amorphous InGaZnO4, O atom (bonded to 2 Ga and 1 Zn; 3.72 Å from the defect) at interstitial H (charge -1; as a hydroxyl; nearest metals Ga at 2.5 Å, In at 2.6 Å, Zn at 2.8 Å, Zn at 2.9 Å and In at 3.1 Å)
functional: LAK on r2SCAN geometries
remark: such values missed their lab check; a learned potential made the glass; it may ionize in a larger cell; metals trap two of the electrons, and in HSE06 such forms are almost never as stable as charge +1
¹⁷O quadrupole coupling C_Q (eQV_zz/h): 4.30 MHz

surface reaction ZnCl(ads) + H(ads) → Zn(ads) + HCl(ads) on Cu(111)
functional: harmonic transition-state theory on r2SCAN+rVV10//rev-vdW-DF2
remark: the same calculation in rev-vdW-DF2 missed its lab check on barriers
log10(k_f/s⁻¹) at 200 °C, per site at unit coverages: -3.7
log10(k_f/s⁻¹) at 300 °C, per site at unit coverages: -0.6
log10(k_f/s⁻¹) at 400 °C, per site at unit coverages: 1.5
log10 k_b (s⁻¹ per site, unit coverages) at 300 °C: 11.9

gaseous SeH(vinyl), name: hydrido(vinyl)selenium
functional: ωB97M-V//ωB97X-D3(BJ)
remark: not checked against measurements
ionization energy without geometry relaxation: 8.62 eV
adiabatic ionization energy (AIE): 8.53 eV

Si, Fe(i)–H(i), charge +1, spin 1, about Cs symmetry, nucleus: Si with 4 Si at 2.34 to 2.53 Å and 1 Fe at 2.35 Å, 2.35 Å from the atom with the most spin
functional: HSE06
remark: rough, as it's sensitive to the k-mesh; the isotropic part lacks core polarization
²⁹Si A-tensor principal component of least magnitude: 30.4 MHz
²⁹Si A-tensor principal component of second-largest magnitude: 32.1 MHz
largest-magnitude principal value of the ²⁹Si hyperfine tensor: 44.1 MHz

bare AlN(10-10), surface N atom (bonded to 3 Al, and to C of the adsorbate; 0.1 Å above the adsorbate-free surface's top heavy atom) beside reacted acetylacetone (enol) (split into C5H7O2 (on Al and N) and H (on N)), coverage 1.08 per nm²
functional: HSE06 ΔSCF on r2SCAN+rVV10 geometries
remark: its lab check passed, but had no case like this; other products may be lower
BE(N 1s) relative to E_vac of the surface prior to adsorption (single-line experimental calibration): 401.77 eV
N 1s binding energy shift relative to the substrate peak: 0.65 eV

gas-phase protolysis MoCp(CO)2(NO) + N2H4 → Mo(NH2NH)(CO)2(NO) + CpH
functional: CCSD(T)//ωB97X-D3(BJ)
remark: the same calculation in ωB97M-V missed its lab check on transition metals' reaction enthalpies
enthalpy of reaction at 298 K: 138.8 kJ/mol

aqueous [TaCl2(OH)3(H2O)], octahedral, singlet
functional: B3LYP-D4/C-PCM with no outer waters
r(O–H) for the most positive H: 0.972 Å
ZPVE: 166.2 kJ/mol
number of atoms directly bonded to the tantalum atom: 6

clean (110) facet of W, reaction Si(nPr)(OMe)3 → Si(nPr)(OMe)2* + OMe* (Si(nPr)(OMe)3 = trimethoxy(propyl)silane), A = 1.13 nm², P = 10 Pa
functional: transition-state theory on rev-vdW-DF2//r2SCAN+rVV10
remark: this method missed its lab check on sticking probabilities; the adsorbed molecule has a nearly broken bond
k_B T² d ln k/dT for the reaction from the adsorbed state at 250 °C: 0.12 eV
log10 of the forward rate constant from the adsorbed state (s⁻¹) at 250 °C: 12.4

Ta2N in P-31m, dissolved Ti, rich limits set by the pure elements or spontaneous vacancies, ignoring other compounds
functional: PBEsol on r2SCAN geometries
remark: the same calculation in r2SCAN missed its lab check
Ta-rich equilibrium activation enthalpy of diffusion via V_Ta, with its most stable site as the zero of energy: 6.33 eV
equilibrium activation energy for diffusion by the Ta vacancy mechanism, relative to its most stable site (N-rich limit): 4.74 eV

Lu-doped wurtzite Al0.83Sc0.17N with Lu on 8.33% of cation sites, σ = 0, Al36Sc8Lu4N48 SQS (one configuration), homogeneous P reversal, wurtzite → h-BN-like → inverted wurtzite
functional: r2SCAN+rVV10
mean anion displacement between the two polarization states, relative to the cations: 1.097 Å
Z* of an anion averaged over its travel: -3.00 e

gaseous Mg(vinyl)2, name: divinylmagnesium
functional: PBE0-D3(BJ)//ωB97X-D3(BJ)
remark: not checked against measurements
ionization energy without geometry relaxation: 8.58 eV
adiabatic ionization energy (AIE): 8.27 eV
electron affinity E(optimized neutral) − E(optimized anion): 0.38 eV
anion VDE: 0.91 eV

cell of 16 MgO formula units in the NaCl structure with 5 Be substituting for Mg, most favorable arrangement found, cell and ions relaxed, space group P1, referred to pseudo-cubic axes a ≤ b ≤ c
functional: r2SCAN+rVV10
remark: this method missed its lab check; the rock-salt cell is probably only metastable
polar soft-mode frequency ω_SM along a: 420 cm^-1
polar soft-mode frequency ω_SM along b: 420 cm^-1
frequency of the c-polarised soft phonon: 443 cm^-1
soft-mode fraction of the ionic dielectric constant along a: 0.18
relative contribution of the soft mode to the lattice dielectric constant along b: 0.09
soft-mode fraction of the ionic dielectric tensor component ε_ion,cc: 0.13